Task: estimate the PBE result for orthorhombic AgAlO2.
Answer: density 5.26 g/cm^3, energy relative to competing phases 78 meV atom⁻¹ and cohesive energy (E_coh) 4.92 eV atom⁻¹

Q: What does r2SCAN give for NaYBeF6 [P21/m, No. 11]?
A: The density is 3.53 g/cm^3 and the cohesive energy (E_coh) is 5.40 eV atom⁻¹.

Task: estimate the PBE result for V12Cr [I4/m, No. 87].
Answer: density 6.38 g/cm^3, energy relative to competing phases 1 meV atom⁻¹, cohesive energy (E_coh) 5.30 eV atom⁻¹ and DOS at EF 1.66 per eV per atom

Q: What does r2SCAN give for Na4CoO4 [P-421c]?
A: The cell volume per atom is 12.8 Å³/atom.

Q: What does r2SCAN+U give for MgFeO2 [C2/m]?
A: The density is 4.72 g/cm^3.

Q: What does r2SCAN+rVV10 give for CsRbH2 [R-3m, No. 166] (gap: HSE06, wavelength: 589, thickness: 500)?
A: The calculated Kane energy EP of the lowest direct interband transition is 1.36 eV.

Task: estimate the r2SCAN result for ReNi2Os [Cmcm, No. 63].
Answer: cell volume per atom 12.4 Å³/atom

Task: estimate the PBE result for MgFe2SiO6 [P-1, No. 2].
Answer: calculated E_gap 0.84 eV

Task: estimate the r2SCAN result for Na2AgF4 [P21/c, No. 14].
Answer: cell volume per atom 13.5 Å³/atom

Q: What does HSE06 give for RaSrLaI7 [C2/m, No. 12]?
A: The calculated E_gap is 3.41 eV.

Q: What does r2SCAN+rVV10 give for TiSnS3 [P-31m, No. 162]?
A: The magnetization M is 0.00 μB/atom.

Task: estimate the RPBE result for LaPt4Cd [F-43m, No. 216] (compare: mixture).
Answer: Eg (RPBE) 0.00 eV